Computed values

formula  space group  system  method  result
Si2CGe  R3m  neutral germanium on the silicon site (GeSi) (next to 1 C), relative to the pure elements, supercell of 28 atoms  DFT-r2SCAN  defect formation energy 0.6 eV
CsRbPtI6  F-43m  -  mBJ  mean electron mass 0.42 electron masses
GaAl4As4Sb  R3m  (11-20) surface plane, film thickness 6.1 Å  DFT-PBE  electron affinity 4.9 eV
CaBr2  -  slab cut parallel to the (001) plane, roughly 11 angstroms thick  DFT-PBE  electron affinity 2.2 eV
WSe2  -  2D slab  DFT-r2SCAN  electron affinity 3.7 eV
wurtzite MgTe  -  (11-20) surface plane, film thickness 9.1 Å  DFT-PBEsol  mean distance to the nearest neighbour 2.739 Å; distance between the film's outermost nuclei 7.268 Å; shortest distance between two atoms 2.718 Å
Hf2TiSnS8  -  2D slab  DFT-PBEsol  lattice constant a 3.556 Å; lattice constant b 12.40 Å; mean distance to the nearest neighbour 2.482 Å; height between the outermost atoms 3.107 Å; mean distance from Hf to its 6 nearest neighbours 2.530 Å
SnS2  -  sheet  DFT-PBE  theoretical widest gap near the Fermi level 1.617 eV; theoretical gap between filled and empty levels 1.617 eV